First-principles data

GeH4 adsorbed on the fluorinated wurtzite ZnO(10-10) surface with a surface F density of 11.9 nm⁻², adsorbed without dissociation, 0.75/nm² by r2SCAN+rVV10 (remark: the surface is metastable, as it has a lower form) => shortest bond from adsorbate H to surface Zn 2.04 Å, largest change in germanium-hydrogen bond length on adsorption 0.035 Å